Simulation summary

Calculations on Li$_{3}$CuS$_{8}$ [P2$_{1}$2$_{1}$2] with DFT (r2SCAN) yield a minimum principal-axis plasma energy ħω_p,min of 1.86 eV, a plasma frequency anisotropy ω$_{p}$,mid/ω$_{p}$,max along the principal axes of 0.77, a solar-weighted absorptance of a planar surface of 57 %, a visible light transmittance of a film 10 nm thick of 81 %, a plasmonic figure of merit −ε′/ε″ at 633 nm of 0.22 and a R at 633 nm of 31 %.